Calculated properties

PBEsol + defect scattering theory gives an oxygen interstitial adjacent to a molybdenum monovacancy in monoclinic Al8 Mo3 in C2/m (Mo vacancy at Wyckoff 2a, monoclinic cell with β = 101°) (remark: not checked against measurements; only the initial slope, as a whole at.% may add far less) an orientationally averaged specific residual resistivity (dilute limit) of 326 μΩ cm per at.%.
r²SCAN gives a Zn atom (bonded to 4 O at 1.88 to 2.11 Å) in amorphous In-Ga-Zn oxide (In:Ga:Zn = 1:2:1) (defect-free, quenched sample 8) (remark: such values missed their lab check; a learned potential made the glass; the sign means little, as η is near 1) a ⁶⁷Zn NQCC (C_Q) of 23.8 MHz and a η (EFG) of 0.93.
HSE06-D3(BJ)//r2SCAN+rVV10 with a CCSD(T) cluster correction gives the etch step (*CH2)SiF3 + HF(g) → *CH3 + SiF4(g) (HF breaking the last Si-C back bond) on (101) surface of α-cristobalite SiO2 with a single-silanol density of 4.9 nm⁻² (supercell cross-section 1.63 nm²) (remark: r2SCAN+rVV10 missed its lab check on barriers) an activation energy from the adsorbed state of 2.17 eV, an ETS (relative to separated reactants) of 1.60 eV and a backward activation energy Ea,b (adsorbed products as reference) of 2.88 eV.
HISS predicts that interstitial hydrogen close to the interface between Al2SiO5 and GaN(0001) (GaN side of interface 2, 0.3 Å in, N face (000-1) against Al2SiO5, bonds to 1 N when q = +1, to 1 Si when q = -1) (remark: one site in one model; the H stays a proton, with its electrons on the stack's own atoms; the same calculation in HSE06 missed its lab check) has an effective Hubbard correlation energy U of the defect at charge 0 of -1.22 eV.
r2SCAN+rVV10 gives an individual S atom on the (211) surface of Mo (remark: the slab's magnetism may be an artefact) a distance to the closest Mo atom at the transition state for the easiest surface hop of 2.34 Å, a perpendicular height at the transition state for the most favourable hop, referenced to the clean surface's highest atom of 1.83 Å, a Bader charge at the transition state of the lowest-barrier hop of -0.86 e and an absolute Hirshfeld spin moment of the adatom at the saddle point of the easiest hop of 0.00 μB.
rev-vdW-DF2 gives AlCl3 on the Al/Rh-terminated RhAl(110) surface at an initial Rh adatom coverage of 15.8 nm⁻² (cell cross-section 1.01 nm^2) (remark: this method missed its lab check on clean surfaces; an adsorbed state may be short-lived) an E_ads (negative if bound) of -2.41 eV.
HSE06 ΔSCF on r2SCAN geometries predicts that an In atom (with a share of the trapped electrons; neighbours O at 2.10, 2.18 and 2.26 Å; nearest metal In at 2.85 Å; 2.63 Å from the defect) at interstitial H (charge -1; as a hydroxyl; nearest metals In at 2.6 Å, In at 2.7 Å, In at 2.8 Å, In at 3.5 Å and In at 3.6 Å) in non-crystalline In2O3 (remark: not checked against measurements; a learned potential made the glass; the structure isn't a minimum in HSE06; it may ionize in a larger cell; metals trap two of the electrons, and in HSE06 such forms are almost never as stable as charge +1; includes a lasting rearrangement of the glass; without the cell's charged background, about 0.2 eV higher per unit of positive charge) has an In 3d core-level shift (CLS) from the mean In binding energy in the pristine film of -0.22 eV.
HSE06 ΔSCF on r2SCAN+rVV10 geometries predicts that a surface Zn atom (bonded to O and 2 F, and to Cl of the adsorbate; 0.1 Å below the adsorbate-free surface's top heavy atom) beside reacted TaCl5 (split into Cl4Ta (on F, O and Zn) and Cl (on Zn)) on fluorinated wurtzite ZnO(10-10) with 11.9 F per nm² (adsorption density 0.75 nm⁻²) (remark: its lab check passed, but had no case like this; the surface is metastable, as it has a lower form; its calibration, in a metal, may not carry over; other products may be lower) has a binding energy Eb of the zinc 2p3/2 level with respect to the vacuum level of the surface without adsorbates (calibrated to one measured line) of 1029.35 eV.
rev-vdW-DF2 on r2SCAN+rVV10 geometries predicts that one Cd atom on a free-standing octahedral (1T) HfS2 monolayer missing one S atom from its upper face (remark: the same calculation in r2SCAN+rVV10 missed its lab check) has a depth of the deepest binding site below the free-atom energy (positive if bound) of 0.96 eV, an ETS (through-sheet penetration, free atom = 0) of 2.63 eV, an energy at the most stable site relative to an adatom on the pristine sheet of -0.78 eV and an energy at the top of the pass-through path measured from the adatom state on the pristine monolayer of 2.80 eV.
r2SCAN ΔSCF on HSE06 geometries predicts that a Si atom (bonded to 3 O at 1.61 to 1.65 Å and 1 S at 2.13 Å; bonded to the added S; 0.2 Å into the amorphous SiO2 from the interface) at an O vacancy with added S (charge 0; 0.7 Å into the amorphous InGaZnO4 from the interface) in a stack of a-SiO2 on a-InGaZnO4 (remark: atoms' shifts narrowly missed their lab check; one small model of the interface; the frozen core made Si's shifts 12% too large in test molecules) has a Si 2p CLS vs. the same atom with the defect absent of -0.16 eV.
HISS predicts that a vacancy of Ga in wurtzite GaN in P63mc (net spin 0 μB at charge +1 and 1 μB at charge 0, in a metastable form at charge 0) (remark: the spin is unsure; may be a broken-symmetry spin state; the carrier's state changes on the way, so the curve is extrapolated; from an extrapolated curve; such barriers missed their lab check, and real ones can be far lower) has a classical electron capture barrier at charge +1 from the configuration coordinate diagram of 1.58 eV.
r2SCAN on HSE06 geometries predicts that a germanium-on-aluminum substitution adjacent to a magnesium-on-aluminum substitution in wurtzite aluminium nitride (charge -1, spin 1/2, about C1 symmetry, nucleus: N with 3 Al at 1.87 to 1.89 Å and 1 Ge at 2.00 Å, 2.0 Å from the atom with the most spin) (remark: this charge is never the stable one) has a CQ(¹⁴N) of 1.46 MHz and a net spin within the atom's Voronoi cell of 0.129 electrons.
r²SCAN predicts that an O atom (bonded to 2 W at 2.02 to 2.12 Å, 1 Zr at 2.17 Å and 1 La at 2.49 Å; bonded to the added La; 1.4 Å outside the electrode's outer plane that the polarization points towards) at La on Zr's site (2.7 Å into the orthorhombic Hf0.5Zr0.5O2 from the electrode's outer plane that the polarization points towards) in a stack of metal–insulator–metal stack of o-Hf0.5Zr0.5O2 and two W(001) contacts, enriched in oxygen by 6.0 atoms per nm² (remark: one small model of the interface; the stack has a lower, rebuilt form; includes a wider rearrangement of the stack) has a Bader atomic charge QB(O) in the electronic ground state of -1.27 e.
r²SCAN predicts that the (0001) face of hexagonal MoP (molybdenum monophosphide) in P-6m2 (WC-type structure, 15.9 Å slab, cut between atomic planes 1.59 Å apart, with P outermost on one side and Mo on the other, reconstructed in a cell of 6.47 × 6.47 Å at 60°, on the side cut with P outermost, for the Mo atom 1.57 Å below the outermost atom) has a QTAIM atomic charge of 0.78 e and a d_min(Mo-P) of 2.435 Å.
HSE06 at r2SCAN's lattice gives a gallium-on-zirconium substitution adjacent to a nitrogen-on-oxygen substitution in monoclinic zirconium(IV) oxide in P2_1/c (net charge +4, oxygen site of coordination number 3, defect symmetry C1) (remark: the structure may be metastable in r2SCAN) a ⟨d(N–O)⟩ over 2 O neighbors of the defect N of 1.229 Å.
DD-r2SCAN gives a substitutional gold impurity adjacent to a chromium interstitial in diamond cubic elemental silicon (N↑ − N↓ equivalent to 2 μB at q = +1 and 3 μB at q = 0) (remark: may be a broken-symmetry spin state) a (0/1+) thermodynamic transition level above the valence band edge of 0.26 eV and a (0/1+) thermodynamic transition level below the conduction band edge of 0.89 eV.